TiC(100) (clean surface), tetrakis(dimethylamido)hafnium adsorbed on a full inhibitor layer of butanethiol (bound by BuSH → C4H9S* + H*; 2.5 per nm²), slab cell with a surface area of 1.21 nm² by optB88-vdW//r2SCAN+rVV10 (remark: not checked against measurements) => adsorption energy of the intact molecule, negative when bound -1.19 eV
disordered RuO2 layer on Ru(0001), with 3.8 OH per nm² (a model of ruthenium's native oxide), tris(acetylacetonato)ruthenium adsorbed, 1.57 nm² cell by rev-vdW-DF2//r2SCAN+rVV10 (remark: not checked against measurements; its electronic state is in doubt; one patch of a glass that a learned potential made) => adsorption energy of the intact molecule, negative when bound -1.41 eV
Ge(100)-(2×1):H with one H per dimer atom, reaction Ge-H* + MoOCl4 → Ge-(MoOCl4·H)*, 1.28 nm² supercell, gas pressure 10 Pa by transition-state theory on rev-vdW-DF2//r2SCAN+rVV10 (remark: this method missed its lab check on sticking probabilities; a higher saddle may lie on the way; an electron probably moves on adsorption; with estimated vibrations) => log10 of the surface reaction rate constant relative to the adsorbed state, k in s⁻¹, T = 250 °C 2.9
TiN(100) (clean surface), reaction C4H10N* → C4H9N + H* at a full inhibitor layer of butylamine (bound by BuNH2 → C4H10N* + ½ H2; 5.6 per nm²), slab cell with a surface area of 1.78 nm² by transition-state theory on optB88-vdW//r2SCAN+rVV10 (remark: r2SCAN+rVV10 missed its lab check on layers' densities and losses) => log10 of net reaction events per site per second at 150 °C, disregarding competing reactions -8.2, log10 of net reaction events per site per second at 250 °C, disregarding competing reactions -3.1, log10 of net reaction events per site per second at 350 °C, disregarding competing reactions 0.4, log10 of net reaction events per site per second at 450 °C, disregarding competing reactions 2.9
bare (110) face of tungsten, tetraisopropoxohafnium adsorbed on a full inhibitor layer of butanethiol (bound by BuSH → C4H9S* + ½ H2; 6.1 per nm²), slab cell with a surface area of 1.48 nm² by rev-vdW-DF2//r2SCAN+rVV10 (remark: not checked against measurements) => adsorption energy of the intact molecule, negative when bound -0.64 eV
wz-CoO(0001) with 5.7 bridging OH nm⁻², as a model of the native oxide on cobalt, (cyclopentadienyl)tris(dimethylamido)hafnium adsorbed, slab cell with a surface area of 1.40 nm² by r2SCAN+rVV10 (remark: includes a rearrangement of the surface) => nearest-neighbour distance from the molecule's Hf to surface O 2.19 angstrom, nearest-neighbour distance from the molecule's N to surface Co 2.10 angstrom, nearest-neighbour distance from the molecule's N to surface H 1.66 angstrom, percentage elongation of the most stretched Hf-N bond of the adsorbate 12 %, net molecular charge in the adsorbed state (Bader partitioning) 0.10 e
bare (111) face of platinum, reaction HfCl4 → HfCl3* + Cl* at a full inhibitor layer of pyridine (bound by pyridine → C5H4N* + ½ H2; 4.2 per nm²), less one molecule per cell,, slab cell with a surface area of 1.67 nm² by optB88-vdW//r2SCAN+rVV10 (remark: not checked against measurements; the inhibitors move aside, over an unknown barrier) => final-state energy with products adsorbed, relative to reactants at infinite separation -1.13 eV
amorphous SiO2 with 4.1 OH per nm², reaction Ru(tmm)(CO)3 → Ru(tmm)(CO)2* + CO (Ru(tmm)(CO)3 = tricarbonyl(trimethylenemethane)ruthenium) at a full inhibitor layer of (dimethylamino)dimethyl(octyl)silane (bound by SiMe2(nOct)(NMe2) + H* → SiC10H23* + C2H7N; 2.8 per nm²), less one molecule per cell,, 1.45 nm² cell, gas at 10 Pa by transition-state theory on ωB97M-V//r2SCAN+rVV10 (remark: not checked against measurements; an unconfirmed saddle; one patch of a glass that a learned potential made; the reference layer relaxed to a lower form; the slab has a lower form; with estimated vibrations) => Arrhenius parameter Ea for the rate constant from the adsorbed state at 250 °C 1.71 eV, log10 of the surface reaction rate constant relative to the adsorbed state, k in s⁻¹, T = 250 °C -4.5, log kb (base 10, backward reaction, s⁻¹) at 250 °C 8.4, decadic logarithm of the reaction probability per incident molecule at 250 °C -15.6
amorphous HfO2 with 6.7×10¹⁴ OH/cm², reaction O-H* + HfCpCl3 → O-Hf(C5H5)Cl2* + HCl (HfCpCl3 = trichloro(cyclopentadienyl)hafnium) at a full inhibitor layer of acetylacetone (enol) (bound by Hacac + OH* → C5H7O2* + H2O; 3.3 per nm²), less one molecule per cell,, 1.19 nm² supercell, gas pressure 10 Pa by transition-state theory on ωB97M-V//r2SCAN+rVV10 (remark: not checked against measurements; from a constrained structure, not a true saddle; one patch of a glass that a learned potential made; the inhibitors move aside, over an unknown barrier; the true top may be higher; with estimated vibrations) => log10 of net reaction events per site per second at 150 °C, disregarding competing reactions -4.7, log10 of net reaction events per site per second at 250 °C, disregarding competing reactions -4.4, log10 of net reaction events per site per second at 350 °C, disregarding competing reactions -4.1
native oxide of tungsten, modeled as amorphous WO3 with 4.1 OH per nm², reaction O-[C6H11]* + Ru(EtCp)2 → O-Ru(EtCp)* + [C6H11]EtCp (Ru(EtCp)2 = bis(ethylcyclopentadienyl)ruthenium) at a full inhibitor layer of 3-hexyne (bound by hexyne + H* → C6H11*; 2.7 per nm²), less one molecule per cell,, slab cell with a surface area of 1.46 nm² by HSE06-D3(BJ)//r2SCAN+rVV10 (remark: not checked against measurements; from a constrained structure, not a true saddle; one patch of a glass that a learned potential made) => transition-state level, with the zero of energy at the separated reactants 4.63 eV, reaction barrier from the adsorbed state 5.65 eV
amorphous Al2O3 with 7.2 OH per nm², reaction O-H* + AlMe2(OiPr) → O-AlMe2* + iPrOH (AlMe2(OiPr) = isopropoxodimethylaluminium) at a full inhibitor layer of (dimethylamino)trimethylsilane (bound by SiMe3(NMe2) + H* → SiC3H9* + C2H7N; 2.7 per nm²), 1.11 nm² cell, gas at 10 Pa by transition-state theory on rev-vdW-DF2//r2SCAN+rVV10 (remark: not checked against measurements; one patch of a glass that a learned potential made; the slab has a lower form; the top may be a constrained point on the way into the layer; with estimated vibrations) => log10 of net reaction events per site per second at 150 °C, disregarding competing reactions -4.5, log10 of net reaction events per site per second at 250 °C, disregarding competing reactions -4.6, log10 of net reaction events per site per second at 350 °C, disregarding competing reactions -4.6
pristine TiN(100) compared to amorphous Si3N4 bearing NH2 (4.3 nm⁻²) and NH (4.3 nm⁻²), initial uptake of Co(CO)3(NO) with no inhibitor, precursor partial pressure 10 Pa by transition-state theory on rev-vdW-DF2//r2SCAN+rVV10 (no better than guessing on published processes) (remark: this method missed its lab check on sticking probabilities; first steps on ideal surfaces, not a film's selectivity; one patch of a glass that a learned potential made; the reference surface relaxed to a lower form; the slab has a lower form; this approach missed its lab check on selectivity; uptake on TiN(100) may be too high) => decimal log of the ratio of uptake rates on TiN(100) and on Si3N4 at 150 °C 12.4, decimal log of the ratio of uptake rates on TiN(100) and on Si3N4 at 250 °C 10.8, decimal log of the ratio of uptake rates on TiN(100) and on Si3N4 at 350 °C 9.7
β-Si3N4(0001) surface with 6.0 Cl atoms and 6.0 NH groups per nm², bis(ethylcyclopentadienyl)ruthenium adsorbed, slab cell with a surface area of 1.50 nm² by transition-state theory on optB88-vdW//r2SCAN+rVV10 (remark: not checked against measurements) => Ea(molecular desorption, 250 °C) in the Arrhenius rate law 0.67 eV, log10 of the molecular desorption rate constant in s⁻¹ at 150 °C 9.2, log10 of the molecular desorption rate constant in s⁻¹ at 250 °C 10.7, log10 of the molecular desorption rate constant in s⁻¹ at 350 °C 11.7, log10 of the molecular desorption rate constant in s⁻¹ at 450 °C 12.4
AlN(0001), with NH2 on three in four of the top Al atoms and NH3 on the rest, carrying the product of Mo(MeCp)(CO)2(NO) → Mo(MeCp)(CO)(NO)* + CO, reaction Mo(MeCp)(CO)(NO)* + H2 → MoH(CO)(NO)* + MeCpH, 1.00 nm² cell, gas at 10 Pa by transition-state theory on r2SCAN+rVV10 (remark: not checked against measurements; the adsorbed and transition states count from slightly different forms of the surface; the polar slab has an unscreened field; the reference surface relaxed to a lower form) => base-10 logarithm of the Arrhenius A factor for reaction from the adsorbed precursor state in s⁻¹ at 250 °C 10.7, log10 of the surface reaction rate constant relative to the adsorbed state, k in s⁻¹, T = 250 °C -2.6
Si0.5Ge0.5(100) surface with each dimer's Si bearing OH and its Ge bearing H, on alternate sides of the dimer row, reaction Ge-H* + MoCl5 → Ge-MoCl4* + HCl at a full inhibitor layer of (dimethylamino)trimethylsilane (bound by SiMe3(NMe2) + H* → SiC3H9* + C2H7N; 3.3 per nm²), slab cell with a surface area of 1.22 nm² by rev-vdW-DF2//r2SCAN+rVV10 (remark: not checked against measurements; an electron may have moved between the precursor and the surface; from a constrained structure, not a true saddle; one random arrangement of the alloy) => transition-state level, with the zero of energy at the separated reactants 3.41 eV, reaction barrier from the adsorbed state 4.10 eV, ΔETS, inhibited minus uninhibited surface, each at its best site 4.03 eV
amorphous InGaZnO4 with 6.9×10¹⁴ OH/cm², reaction Mo(PhEt)2 → Mo(PhEt)* + PhEt (Mo(PhEt)2 = bis(ethylbenzene)molybdenum), slab cell with a surface area of 1.16 nm² by rev-vdW-DF2//r2SCAN+rVV10 (remark: not checked against measurements; one patch of a glass that a learned potential made; the slab has a lower form) => final-state energy with products adsorbed, relative to reactants at infinite separation -0.68 eV, reaction energy from the separated reactants to the separated products -0.17 eV, reaction energy including product desorption, relative to the separated reactants, with the surface annealed -0.27 eV, energy required to desorb the gaseous product 0.51 eV
bare Cu(111), reaction SiC4H11* → C4H9* + SiH* + H* at a full inhibitor layer of butylsilane (bound by SiH3(nBu) → SiC4H11* + ½ H2; 6.1 per nm²), 1.48 nm² cell by transition-state theory on rev-vdW-DF2//r2SCAN+rVV10 (remark: r2SCAN+rVV10 missed its lab check on layers' densities and losses; a higher saddle may lie on the way; a surface atom is also pulled from its site; with estimated vibrations) => Arrhenius activation energy of the forward reaction at 250 °C 2.02 eV, 250 °C rate constant in the forward direction, as log10(k/s⁻¹) -6.6, log10 of the site-normalised forward rate (s⁻¹) at 250 °C, reverse step neglected -6.6
amorphous MoO3 surface bearing 4.1 OH groups per square nanometer, a model of the native oxide on Mo metal, H2O adsorbed on a full inhibitor layer of pyridine (bound by pyridine → C5H4N* + H*; 2.0 per nm²), slab cell with a surface area of 1.46 nm² by transition-state theory on rev-vdW-DF2//r2SCAN+rVV10 (remark: r2SCAN+rVV10 missed its lab check on layers' densities and losses; a structure isn't fully relaxed; its electronic state is in doubt; one patch of a glass that a learned potential made) => Ea(molecular desorption, 250 °C) in the Arrhenius rate law 0.37 eV, log10 of the molecular desorption rate constant in s⁻¹ at 150 °C 11.3, log10 of the molecular desorption rate constant in s⁻¹ at 250 °C 12.2, log10 of the molecular desorption rate constant in s⁻¹ at 350 °C 12.8, log10 of the molecular desorption rate constant in s⁻¹ at 450 °C 13.1
hydroxylated monoclinic ZrO2(-111), with 4.5 bridging OH per nm², (2,4-dimethylpentadienyl)(ethylcyclopentadienyl)ruthenium adsorbed, 1.33 nm² cell, gas at 10 Pa by transition-state theory on rev-vdW-DF2//r2SCAN+rVV10 (remark: not checked against measurements) => log10(equilibrium coverage) of the molecularly adsorbed species at 250 °C, as a fraction of sites and with reactions neglected -6.9
bare Ir(111) versus amorphous Si3N4 with 4.3 NH2 and 4.3 NH per nm², initial uptake of MoF6 with no inhibitor, precursor at 10 Pa by transition-state theory on rev-vdW-DF2//r2SCAN+rVV10 (no better than guessing on published processes) (remark: this method missed its lab check on sticking probabilities; first steps on ideal surfaces, not a film's selectivity; one patch of a glass that a learned potential made; the limits are for a further step that takes 1 s or no time; the slab has a lower form; this approach missed its lab check on selectivity; uptake on Ir(111) is rough) => lower limit of log10 of the uptake-rate ratio Ir(111)/Si3N4 at 250 °C -13.8, lower limit of log10 of the uptake-rate ratio Ir(111)/Si3N4 at 400 °C -13.1, lower limit of log10 of the uptake-rate ratio Ir(111)/Si3N4 at 550 °C -12.7, upper bound on log10 of the uptake-rate ratio, Ir(111) to Si3N4, at 250 °C -1.8, upper bound on log10 of the uptake-rate ratio, Ir(111) to Si3N4, at 400 °C -1.1, upper bound on log10 of the uptake-rate ratio, Ir(111) to Si3N4, at 550 °C -0.7
bare (0001) face of ruthenium, reaction RuO4 → RuO3* + O* at a full inhibitor layer of butyltrihydroxysilane (bound by Si(nBu)(OH)3 → SiC4H11O3* + ½ H2; 5.1 per nm²), less one molecule per cell,, 1.57 nm² supercell, gas pressure 10 Pa by transition-state theory on r2SCAN+rVV10 (remark: not checked against measurements; from a constrained structure, not a true saddle; the adsorbed precursor is ionized, so this holds only at about one per cell; the reference layer relaxed to a lower form; the top may be a constrained point on the way into the layer; with estimated vibrations) => base-10 logarithm of the Arrhenius A factor for reaction from the adsorbed precursor state in s⁻¹ at 250 °C 12.1, log10 of the surface reaction rate constant relative to the adsorbed state, k in s⁻¹, T = 250 °C 5.0
copper native-oxide model Cu2O(100) (5.6 bridging OH nm⁻²) with the O-WCl4* formed by O-H* + WCl5 → O-WCl4* + HCl, reaction WCl4* + H2 → WHCl3* + HCl, slab cell with a surface area of 1.43 nm² by r2SCAN+rVV10 => d_W-H (new bond, product state) 1.69 angstrom
bare Cu(111) versus β-Si3N4(0001) with 6.0 Si-H and 6.0 NH per nm², initial uptake of (cyclopentadienyl)tris(dimethylamido)hafnium with no inhibitor, precursor partial pressure 10 Pa by transition-state theory on r2SCAN+rVV10 (no better than guessing on published processes) (remark: this method missed its lab check on sticking probabilities; first steps on ideal surfaces, not a film's selectivity; this approach missed its lab check on selectivity; uptake on Cu(111) may be too high) => log10(r(Cu(111))/r(H-terminated Si3N4)) at 150 °C 20.7, log10(r(Cu(111))/r(H-terminated Si3N4)) at 250 °C 18.4, log10(r(Cu(111))/r(H-terminated Si3N4)) at 350 °C 16.3
bare Mo(110), reaction MoO2Cl2 → MoO2Cl* + Cl* at a full inhibitor layer of CF3C2H4SH (bound by CF3C2H4SH → C3H4SF3* + ½ H2; 5.9 per nm²), 1.54 nm² cell by r2SCAN+rVV10 (remark: not checked against measurements; the inhibitors move aside, over an unknown barrier) => final-state energy with products adsorbed, relative to reactants at infinite separation -2.46 eV
bare Co(0001), reaction Mo(PhEt)2 → C16H19Mo* + H* (by C-H scission; Mo(PhEt)2 = bis(ethylbenzene)molybdenum), 1.47 nm² cell by RPBE//r2SCAN+rVV10 (remark: not checked against measurements; a structure isn't fully relaxed) => reaction energy to the adsorbed products relative to the separated reactants (annealed surface) 0.99 eV
amorphous TiO2 surface with 4.1 OH per nm², after Mo(cht)(CO)3 adsorption via H transfer from O-H* to cht, giving O-Mo(CO)3(cht·H)*, reaction Mo(CO)3(cht·H)* + H2 → MoH(CO)3(cht·H)* + H* (with that H on an atom that held the fragment), 1.46 nm² supercell, gas pressure 10 Pa by transition-state theory on HSE06-D3(BJ)//r2SCAN+rVV10 (remark: not checked against measurements; a higher saddle may lie on the way; one patch of a glass that a learned potential made; with estimated vibrations) => Arrhenius parameter Ea for the rate constant from the adsorbed state at 250 °C 0.96 eV, log10 of the surface reaction rate constant relative to the adsorbed state, k in s⁻¹, T = 250 °C 8.0, log kb (base 10, backward reaction, s⁻¹) at 250 °C 5.6, log10 of the site-normalised forward rate (s⁻¹) at 250 °C, reverse step neglected -0.6
hydroxylated wurtzite ZnO(0001) (5.6 bridging OH/nm²), reaction O-H* + Hf(NMe2)4 → O-Hf(NMe2)3* + HNMe2 (Hf(NMe2)4 = tetrakis(dimethylamido)hafnium) at a full inhibitor layer of aniline (bound by aniline + OH* → C6H6N* + H2O; 4.9 per nm²), less one molecule per cell,, 1.44 nm² supercell, gas pressure 10 Pa by transition-state theory on rev-vdW-DF2//r2SCAN+rVV10 (remark: not checked against measurements; from a constrained structure, not a true saddle; its electronic state is in doubt; the polar slab has an unscreened field; with estimated vibrations) => log10 of the surface reaction rate constant relative to the adsorbed state, k in s⁻¹, T = 250 °C -30.1